We ran HSE06 hybrid DFT on ordered Hf0.5Ti0.5Pd2O6 [C2/m] and found that its formation energy is -1.3 eV/atom.

When MoNbHf4C5N [P1] is calculated with r2SCAN+SOC (remark: doubtful: it includes the strain energy of another functional's geometry), the formation energy is -0.8 eV/atom.

When the (110) surface of Zr8N3O2 [C2/m] (d_slab = 11.0 Å) is calculated with HISS, the calculated band gap is 0.0 eV.

When a neutral Y vacancy (next to 6 S) in Y3SeS2 [P-3m1] (24-atom cell, from the pure elements) is calculated with r2SCAN meta-GGA (remark: doubtful), the formation energy is 1.1 eV.

We ran DFT (PBEsol) on CrRb3H6 [Fm-3m] and found that its bulk modulus is 23 GPa.

We ran HSE12 on BiAu3Na2RbSb [R3m] and found that its energy of mixing from RbNa2Au3Bi2 and RbNa2Au3Sb2 in the R-3m structure is 1.110 meV/atom.

When the (110) surface of Pt3Ni [Pmmm] (6.6 Å film) is calculated with r2SCAN+rVV10, the density of states within about 0.2 eV of the Fermi level is 1.072 states/eV per atom, the spin polarisation near the Fermi level is -54.53 % and the largest spin moment on one atom is 1.226 μB.

We ran BEEF-vdW on Pd(Si) in quartz (silicon dioxide) [P3221] (1/18 substitution) and found that its substitution energy is 11.1 eV.